Calculated properties

α-cristobalite SiO2(101) with single silanols (one OH per surface Si) at 4.9 per nm², reaction O-Si(nPr)Cl2* + H → O-Si(nPr)Cl* + HCl (ligand's removal by a hydrogen atom; following O-H* + Si(nPr)Cl3 → O-Si(nPr)Cl2* + HCl; the grafted Si is bonded to one O of the surface), 1.63 nm² cell by rev-vdW-DF2//r2SCAN+rVV10 (remark: not checked against measurements) => adsorption energy of the reactant before it reacts (negative values mean binding) -0.04 eV, E(separated products) − E(separated reactants) 0.20 eV, reaction energy from separated reactants to adsorbed products, before desorption -0.10 eV, desorption energy of the gaseous product 0.30 eV
gaseous ZnMe(SH), name: methyl(sulfanyl)zinc by r2SCAN-D4//ωB97X-D3(BJ) (remark: not checked against measurements) => ionisation energy (vertical) 9.40 eV, adiabatic ionization energy (AIE) 9.27 eV, adiabatic electron affinity EA_ad 0.12 eV, vertical detachment energy of the anion 1.01 eV
chd adsorbed on Rh(111), chd: 1,3-cyclohexadiene by detailed balance with unit sticking on RPBE//rev-vdW-DF2 (remark: the same calculation in rev-vdW-DF2 missed its lab check on binding energies) => log10 k_des (s⁻¹) at 200 °C 11.0, log10 k_des (s⁻¹) at 300 °C 12.2, log10 k_des (s⁻¹) at 400 °C 13.1
Al2O3 on SiO2 (both amorphous), Si atom (bonded to 3 O at 1.64 to 1.73 Å and 1 Al at 2.43 Å; 3.1 Å from the defect's centre; 0.4 Å into the amorphous Al2O3 from the interface) at an O vacancy with added H (charge -1; 1.2 Å into the amorphous Al2O3 from the interface) in a stack by PBEsol ΔSCF on HSE06 geometries (remark: atoms' shifts narrowly missed their lab check; one small model of the interface; atoms move off their sites; the frozen core made Si's shifts 12% too large in test molecules) => XPS binding-energy shift of Si 2p from the same atom's defect-free value -1.63 eV, initial-state component of the Si 2p CLS vs. the same atom in the defect-free cell -1.18 eV, screening part of the defect-induced Si 2p core-level shift (same atom, with vs. without the defect) -0.45 eV
Mo_i in amorphous Nb2O5, charge +4, Fermi level at mid-gap, mean over cells' lowest sites by DD-PBE0 on r2SCAN geometries (remark: not checked against measurements; a learned potential made the glass; charge or spin leaves the guest in some cells) => solution energy referenced to the isolated Mo atom -9.53 eV
Cu solute at the (11-24)[1-100] symmetrical tilt grain boundary in hcp Ru, most stable site, one solute atom per 0.65 nm² by DFT-r2SCAN => solute-to-nearest-Ru distance for the Cu solute 2.72 angstrom, Bader charge of the copper solute 0.07 e, volume of the Voronoi polyhedron around the Cu solute 15.6 Å3
5-atom Ni cluster on the bare TiN(100) surface, lowest form found, unreacted with the surface by r2SCAN+rVV10 (remark: this method missed its lab check) => cluster binding energy per atom vs. separated adatoms on the surface (positive = bound) 1.03 eV, E_detach (one atom to an isolated adatom) 1.56 eV, formation energy per metal atom (reference: bulk metal) 1.16 eV, E_b/n relative to isolated gas-phase atoms (positive = bound) 3.69 eV, reaction energy for dissociation into adsorbed fragments of 3 and 2 atoms 1.87 eV
beta-Si3N4 (P63/m), Rh on Si's site, net spin 1 μB at charge -2 and 0 μB at charge -3, in a metastable form at charge -2 by DFT-HSE06 (remark: one charge is never the lowest (negative U); the spin is unsure) => ε(2-/3-) − E_v 4.48 eV, E_c − ε(2-/3-) 1.29 eV
gallium(III) nitride, Cu(Ga), charge 0, spin 1, about Cs symmetry, nucleus: Ga with 4 N at 1.94 to 1.96 Å, 3.19 Å from the atom with the most spin, mean of 2 alike by PBEsol on HSE06 geometries (remark: the isotropic part lacks core polarization) => isotropic hf interaction constant a of ⁶⁹Ga -17.9 MHz, ⁶⁹Ga anisotropic hyperfine parameter b (A∥ = a + 2b) 0.90 MHz
SiCl2/δ-Ni2Si(100) (Ni-terminated, axes b < a < c) by detailed balance with unit sticking on RPBE//rev-vdW-DF2 (remark: the same calculation in rev-vdW-DF2 missed its lab check on binding energies) => log10 k_des (s⁻¹) at 200 °C -2.0, log10 k_des (s⁻¹) at 300 °C 1.3, log10 k_des (s⁻¹) at 400 °C 3.6
interstitial O in non-crystalline In-Zn oxide of metal ratio In:Zn = 2:1, mean over 3 sites with 3 In around the defect's anion, Fermi level at the conduction band minimum, against ½O2 by DFT-HSE06 (remark: a learned potential made the glass; not checked against measurements, and a related check on crystals missed) => formation energy in charge state -2 -0.43 eV
substitutional nitrogen impurity (N_O) in amorphous In-Ga-Zn-O of composition In:Ga:Zn = 2:1:1, at an O site originally bonded to Zn at 1.99 Å, Zn at 2.02 Å, In at 2.15 Å, In at 2.17 Å, Fermi level at the conduction band minimum, against ½N2 and ½O2 by DFT-r2SCAN (remark: a learned potential made the glass; not checked against measurements, and a related check on crystals missed; a single hole may be bound too weakly; one site in one model) => formation energy in charge state 0 4.76 eV
CaAu2Si2 (I4/mmm), r2SCAN structure by LAK + Boltzmann transport with a constant mean free path (remark: the same calculation in r2SCAN missed its lab check) => low-field Hall coefficient R_0 for H ∥ a at T = 295 K -0.508 ×10⁻¹⁰ m³/C, low-field ordinary R_H (295 K, H ∥ c) -0.392 ×10⁻¹⁰ m³/C, ordinary ⟨R_H⟩ (295 K, B → 0, orientation average) -0.469 ×10⁻¹⁰ m³/C
O vacancy with added H near the interface of amorphous Al2O3 on β-Ga2O3(-201), 1.1 Å into the amorphous Al2O3 from interface 1 by DFT-HSE06 (remark: one site in one model; shallow levels aren't counted; the passivant doesn't stay bonded at the defect; a nearby site is lower; a lower state of another sort isn't counted) => stable charge with the Fermi level at the VBM of β-Ga2O3 3 e, stable charge with the Fermi level at the CBM of β-Ga2O3 1 e
clean Cu(111), reaction HfCp(NMe2)3 → C11H22HfN3* + H* (by C-H scission; HfCp(NMe2)3 = (cyclopentadienyl)tris(dimethylamido)hafnium) at a full inhibitor layer of CF3COOH (bound by CF3COOH → C2O2F3* + ½ H2; 6.1 per nm²), less one molecule per cell,, 1.48 nm² cell by r2SCAN+rVV10 (remark: not checked against measurements; a product has no bond to the surface, and might desorb; the inhibitors move aside, over an unknown barrier) => adsorbed-product state energy with respect to the isolated reactants -1.54 eV
LaAu (Pnma), r2SCAN structure, axes b < c < a by LAK => areal ballistic conductance for transport normal to the (111) plane 0.307 ×10¹⁵ S/m²
corundum (aluminum oxide), La(Al), neutral, La relaxed off the site by PBEsol (partly with r2SCAN force constants) + T-matrix (remark: not checked against measurements) => resonant frequency of phonon–defect scattering 3.4 THz
gaseous n-C6H14, name: hexane by ωB97M-V//ωB97X-D3(BJ) => ionisation energy (vertical) 10.86 eV, adiabatic ionization energy (AIE) 9.87 eV
ruthenium aluminide (Pm-3m), vacancy-mediated tungsten diffusion, on Al's site, paired with a vacancy of Al by DFT-r2SCAN (remark: not checked against measurements; activation energies built on it missed their lab check) => migration energy for three-dimensional diffusion 4.81 eV, energy of the highest solute–vacancy exchange transition state above the lowest-energy solute–vacancy pair 4.81 eV
amorphous form of InGaZnO4, O atom (neighbours Ga at 1.84 Å (which has 3 O), In at 2.14 Å (6 O), In at 2.28 Å (6 O); 2.87 Å from the defect) at an O vacancy (charge +1; the missing O was bonded to 2 Ga and 1 Zn; nearest metals Ga at 1.8 Å, Ga at 1.8 Å, Zn at 2.4 Å, Ga at 3.9 Å and In at 3.9 Å) by LAK on r2SCAN geometries (remark: not checked against measurements; a learned potential made the glass; this form is never the stable one in HSE06) => A_iso(¹⁷O) -36.1 MHz, ¹⁷O HFC tensor principal value of least magnitude -21.5 MHz, ¹⁷O hyperfine coupling A_yy (intermediate-magnitude principal value) -22.2 MHz, ¹⁷O hyperfine principal value (largest in magnitude) -64.6 MHz
gas-phase dissociation AlMe2(vinyl) → AlMe(vinyl) + CH3 by ωB97M-V//ωB97X-D3(BJ) (remark: not checked against measurements) => bond dissociation energy at 0 K 3.66 eV
antipolar orthorhombic (Pbca) Hf0.5Zr0.5O2 with Y on 6.25% of the cation sites and compensating vacancies on 1.56% of the O sites, clamped to the polar phase's (001) plane at +1% biaxial strain, in its own lowest orientation, one quasi-random Hf15Zr15Y2O63 cell by DFT (LDA) (remark: not checked against measurements) => shortest axis of the pseudocubic unit cell 4.951 angstrom, middle pseudocubic lattice parameter 5.062 angstrom, largest pseudocubic lattice parameter 5.259 angstrom
gaseous CuO2, name: copper dioxide by B2GP-PLYP-D3(BJ)//ωB97X-D3(BJ) (remark: not checked against measurements; a ground state's spin is unsure) => adiabatic IE with rearrangement upon ionization 9.72 eV
N on O's site in amorphous In-Ga-Zn oxide (In:Ga:Zn = 1:1:2), at an O site originally bonded to Zn at 1.97 Å, In at 2.12 Å, In at 2.17 Å, In at 2.30 Å by HISS (remark: a learned potential made the glass; not checked against measurements, and a related check on crystals missed; a single hole may be bound too weakly; one site in one model) => E_c − ε(+/0) 1.32 eV, E_c − ε(0/-) 1.46 eV, ε(+/0) − E_v 2.05 eV, ε(0/-) − E_v 1.91 eV
MoH2Cp2 adsorbed on Mo(111) by rev-vdW-DF2 (remark: this method missed its lab check; some starts fell apart, so it may be short-lived) => adsorbate binding energy (negative = attractive) -3.71 eV, formation energy relative to Mo(s), CH4(g) and H2(g) 8.08 eV
ditantalum nitride (P-31m), Li(i) migration by optB86b-vdW on r2SCAN geometries (remark: not checked against measurements) => E_m in the (001) plane 1.59 eV, migration energy for three-dimensional diffusion 1.75 eV, transition-state solution energy of Li, highest saddle, vs. elemental bulk Li 5.58 eV
gaseous Zr(MeCp)2, name: bis(methylcyclopentadienyl)zirconium by ωB97M-V//ωB97X-D3(BJ) => Zr 4d contribution to the orbital occupied by the extra electron at the optimized anion geometry 56 %, Zr 5s contribution to the orbital occupied by the extra electron at the optimized anion geometry 19 %, C 2p contribution to the orbital occupied by the extra electron at the optimized anion geometry 14 %, weight of the relaxed anion's excess-electron orbital outside the span of the occupied free-atom shells 11 %, RMS orbital radius of the additional electron in the relaxed negative ion 2.3 angstrom
Lu4Ru7Ge6 (Im-3m), r2SCAN structure by DFT-r2SCAN => mean Fermi velocity v_F 2.58 ×10⁵ m/s
amorphous oxide of In and Zn in the atomic ratio 1:2, O atom (bonded to 3 In and 1 Zn; 3.84 Å from the defect) at interstitial H (charge +1; as a hydroxyl; nearest metals Zn at 2.5 Å, Zn at 2.6 Å, In at 2.6 Å, In at 2.6 Å and Zn at 2.8 Å) by DFT-r2SCAN (remark: such values missed their lab check; a learned potential made the glass) => NQCC C_Q for ¹⁷O 2.67 MHz, EFG asymmetry parameter η 0.87
GaN with 18.8% cation-site Si doping compensated by 6.25% cation-site vacancies in the layered-hexagonal (h-BN-type) phase, layers held planar, stress-free, one quasi-random Ga36Si9N48 cell by DFT-PBEsol (remark: not checked against measurements) => energy difference from the wurtzite phase, E − E_wurtzite 400.0 meV per formula unit
amorphous WO3 with 4.1 OH per nm² (a model of tungsten's native oxide), reaction O-H* + Mo(NtBu)2(NMe2)2 → O-Mo(NtBu)2(NMe2)* + HNMe2 (Mo(NtBu)2(NMe2)2 = bis(tert-butylimido)bis(dimethylamido)molybdenum), 1.46 nm² cell, gas at 10 Pa by transition-state theory on HSE06-D3(BJ)//r2SCAN+rVV10 (remark: r2SCAN+rVV10 missed its lab check on sticking probabilities; a structure isn't fully relaxed; an upper limit; no saddle was found; one patch of a glass that a learned potential made; other bonds change too; the product isn't quite the equation's) => log10 of net reaction events per site per second at 150 °C, disregarding competing reactions 4.2, log10 of net reaction events per site per second at 250 °C, disregarding competing reactions 4.1, log10 of net reaction events per site per second at 350 °C, disregarding competing reactions 4.1, log10 of net reaction events per site per second at 450 °C, disregarding competing reactions 4.0
polar orthorhombic ZrO2 (space group 29) with cation-site Bi at 6.25% and compensating O vacancies on 1.56% of the O sublattice, stress-free, one quasi-random Zr30Bi2O63 cell, uniform polarization reversal through the tetragonal structure by DFT-PBEsol (remark: not checked against measurements) => energy barrier for polarization reversal 48.5 meV per formula unit, energy offset of the reversed-polarization state from the starting state, without dopant migration 37.5 meV per formula unit, spontaneous polarization P_s (half the switched charge along c) 47.6 μC/cm²